Calculated properties

Calculations on zinc-blende Ge0.5Si0.5 with Boltzmann equation in r2SCAN yield a Wigner coherence term as a fraction of the total lattice thermal conductivity at room temperature (r2SCAN, Boltzmann transport) of 0.00 %, a highest-to-lowest directional ratio of lattice thermal conductivity κl at room temperature obtained by solving the BTE with r2SCAN force constants of 1.00, a r2SCAN BTE phonon thermal conductivity κph in the direction of poorest heat conduction at room temperature of 135.14 W/(m·K), a mean relative phonon linewidth at room temperature (BTE, r2SCAN) of 0.20 % and a κl,avg at room temperature (r²SCAN) of 135.14 W/(m·K).
With Boltzmann equation in r2SCAN+rVV10, we obtain for Ag2BeSiSe4 (space group I-4) a Wigner coherence term as a fraction of the total lattice thermal conductivity at room temperature (r2SCAN, Boltzmann transport) of 19.96 %, a highest-to-lowest directional ratio of lattice thermal conductivity κl at room temperature obtained by solving the BTE with r2SCAN force constants of 1.48, a r2SCAN BTE phonon thermal conductivity κph in the direction of poorest heat conduction at room temperature of 0.59 W/(m·K), a mean phonon Γ/ω (r2SCAN+vdW, 300 K) of 4.8 % and an orientation-averaged phonon thermal conductivity at room temperature from r²SCAN Boltzmann transport calculations of 0.78 W/(m·K).